Calculated properties

An ordered monolayer of the phosphonic acid C11H25O3P (R-PO(OH)2 → RPO3H* + ½ H2, R = undecyl) on bare Au(111) surface was studied in rev-vdW-DF2 (remark: this kind of calculation missed its lab check; without the herringbone reconstruction), where its molecular areal density of lowest energy per molecule (candidates 3.43, 3.92 and 4.58) equals 4.58 molecules/nm².
An ordered monolayer of the alkene C13H24 (Si-H* + R-CH=CH2 → Si-CH2CH2R*, R = undec-10-enyl) on hydrogen-terminated silicon (111) surface with a single hydrogen atom on every outermost silicon atom was studied in BEEF-vdW on rev-vdW-DF2 geometries (remark: this kind of calculation missed its lab check), where its molecular areal density of lowest energy per molecule (candidates 3.13, 3.91 and 5.21) equals 3.91 molecules/nm².
An ordered monolayer of the alcohol C12H26O (R-OH → RO* + ½ H2, R = dodecyl) on bare (110)-oriented NiAl surface was studied in BEEF-vdW on rev-vdW-DF2 geometries (remark: this kind of calculation missed its lab check), where its surface coverage giving the lowest energy per molecule, out of 3.46 and 4.33 equals 4.33 molecules/nm².
An ordered monolayer of the phosphonic acid C11H23O3P (R-PO(OH)2 → RPO3H* + H*, R = undec-10-enyl, H* on a surface anion) on clean TiO$_2$ anatase (101) was studied in r²SCAN+rVV10 on rev-vdW-DF2 geometries (remark: this kind of calculation missed its lab check; at one density or more, protons moved, so the layer isn't quite the equation's product), where its molecular areal density of lowest energy per molecule (candidates 2.58, 3.45 and 5.17) equals 2.58 molecules/nm².
An ordered monolayer of the thiol C11H25NS (R-SH → RS* + H*, R = 11-aminoundecyl, H* on a surface anion) on bare (10$\bar{1}$0)-oriented AlN surface was studied in optB88-vdW on rev-vdW-DF2 geometries (remark: this kind of calculation missed its lab check), where its molecular areal density of lowest energy per molecule (candidates 2.59, 3.24 and 4.32) equals 4.32 molecules/nm².
An ordered monolayer of the phosphonic acid C18H39O3P (R-PO(OH)2 → RPO3H* + H*, R = octadecyl, H* on a surface anion) on unmodified ZrO$_2$(001) in the monoclinic phase was studied in rev-vdW-DF2 (remark: this kind of calculation missed its lab check; at one density or more, includes a rearrangement of the surface; at one density or more, protons moved, so the layer isn't quite the equation's product), where its surface coverage giving the lowest energy per molecule, out of 2.48 and 3.73 equals 2.48 molecules/nm².
An ordered monolayer of the carboxylic acid C7HF5O2 (R-COOH → RCOO* + ½ H2, R = pentafluorophenyl) on bare Rh(111) surface was studied in rev-vdW-DF2 (remark: this kind of calculation missed its lab check), where its molecular areal density of lowest energy per molecule (candidates 2.68, 3.22 and 4.02) equals 4.02 molecules/nm².
Within optB88-vdW on rev-vdW-DF2 geometries, an ordered monolayer of the carboxylic acid C19H38O2 (R-COOH → RCOO* + ½ H2, R = octadecyl) on bare tetragonal W2N(001), of the β-Mo2N type (remark: this kind of calculation missed its lab check) is found to have a surface coverage giving the lowest energy per molecule, out of 3.64 and 5.46 of 5.46 molecules/nm².
An ordered monolayer of the phosphonic acid C2H7O3P (R-PO(OH)2 → RPO3H* + ½ H2, R = ethyl) on bare Al(111) was studied in optB88-vdW on rev-vdW-DF2 geometries (remark: this kind of calculation missed its lab check), where its molecular areal density of lowest energy per molecule (candidates 3.63, 4.15 and 4.84) equals 3.63 molecules/nm².
An ordered monolayer of the phosphonic acid C4H11O3P (R-PO(OH)2 → RPO3* + H2, R = butyl) on bare Ta(110) surface was studied in rev-vdW-DF2 (remark: this kind of calculation missed its lab check), where its molecular areal density of lowest energy per molecule (candidates 3.72, 4.35 and 5.21) equals 3.72 molecules/nm².
An ordered monolayer of the carboxylic acid C13H26O2 (R-COOH → RCOO* + ½ H2, R = dodecyl) on bare Re(0001) surface was studied in optB88-vdW on rev-vdW-DF2 geometries (remark: this kind of calculation missed its lab check), where its molecular areal density of lowest energy per molecule (candidates 3.81, 4.36 and 5.08) equals 4.36 molecules/nm².
Within optB88-vdW on rev-vdW-DF2 geometries, an ordered monolayer of the sulfonic acid C12H26O3S (R-SO3H → RSO3* + H*, R = dodecyl, H* on a surface anion) on bare GaN(10-10) (remark: this kind of calculation missed its lab check) is found to have a molecular areal density of lowest energy per molecule (candidates 2.43, 3.04 and 4.06) of 3.04 molecules/nm².
An ordered monolayer of the aminosilane C8H21NSi (O-H* + R-SiMe2(NMe2) → O-SiMe2R* + HNMe2, R = butyl) on hydroxylated wurtzite ZnO(0001), with 5.6 bridging OH per nm² was studied in rev-vdW-DF2 (remark: this kind of calculation missed its lab check; the polar slab has an unscreened field), where its surface coverage giving the lowest energy per molecule, out of 2.22 and 2.77 equals 2.77 molecules/nm².
Within BEEF-vdW on rev-vdW-DF2 geometries, an ordered monolayer of the phosphonic acid C11H25O4P (R-PO(OH)2 → RPO3H* + ½ H2, R = 11-hydroxyundecyl) on bare (110)-oriented RuAl surface (remark: this kind of calculation missed its lab check; r2SCAN+rVV10's magnetism here may be an artefact) is found to have a surface coverage giving the lowest energy per molecule, out of 3.19 and 3.99 of 3.19 molecules/nm².
An ordered monolayer of the thiol C6H6S (R-SH → RS* + ½ H2, R = phenyl) on bare Pd(111) was studied in rev-vdW-DF2 (remark: this kind of calculation missed its lab check; r2SCAN+rVV10's magnetism here may be an artefact), where its molecular areal density of lowest energy per molecule (candidates 3.81, 4.36 and 5.09) equals 3.81 molecules/nm².
An ordered monolayer of the aminosilane C15H35NOSi (O-H* + R-SiMe2(NMe2) → O-SiMe2R* + HNMe2, R = 11-hydroxyundecyl) on 4H-SiC(0001), with one OH on each top Si atom was studied in optB88-vdW on rev-vdW-DF2 geometries (remark: this kind of calculation missed its lab check; on the hexagonally stacked one of this polytype's two terraces; at one density or more, the reference surface relaxed to a lower form), where its molecular areal density of lowest energy per molecule (candidates 2.04, 2.44 and 3.05) equals 2.04 molecules/nm².
Within r²SCAN+rVV10 on rev-vdW-DF2 geometries, an ordered monolayer of the phosphonic acid C10H6F17O3P (R-PO(OH)2 → RPO3* + H2, R = 1H,1H,2H,2H-perfluorodecyl) on bare Pt(111) surface (remark: this kind of calculation missed its lab check) is found to have a molecular areal density of lowest energy per molecule (candidates 2.5, 3 and 3.75) of 3.75 molecules/nm².
An ordered monolayer of the alcohol C8H18O (R-OH → RO* + ½ H2, R = octyl) on bare Ir(111) surface was studied in optB88-vdW on rev-vdW-DF2 geometries (remark: this kind of calculation missed its lab check), where its molecular areal density of lowest energy per molecule (candidates 3.93, 4.49 and 5.24) equals 3.93 molecules/nm².